First-principles data

| Formula | Space group | Theory | Result |
|---|---|---|---|
| CsMg₄Bi₃ | P4/mmm | r2SCAN+rVV10 | volume 33.1 Å³ per atom |
| ZnCo₃Fe₈O₁₆ | P1 | r2SCAN+U | volume 10.7 Å³ per atom |
| LiAgO₂ | C2/m | r2SCAN+rVV10 | magnetic moment per atom 0.00 μ_B/atom |
| Na₂CrS₂ | Cmc2₁ | PBE | ρ_calc 2.49 g/cc; decomposition energy (negative if stable) 124 meV atom⁻¹; atomisation energy per atom 3.30 eV atom⁻¹ |
| Be₃ReN₄ | I-42m | r2SCAN | formation energy per atom -0.68 eV atom⁻¹ |
| PbHSBr | C2/m | r2SCAN+rVV10 | magnetic moment per atom 0.00 μ_B/atom |
| K₃TiCl₃F₃ | Cmm2 | r2SCAN+U | theoretical smallest direct gap 1.51 eV |
| Ba₄CaCu₃O₈ | I4/mmm | r2SCAN | formation energy per atom -2.14 eV atom⁻¹ |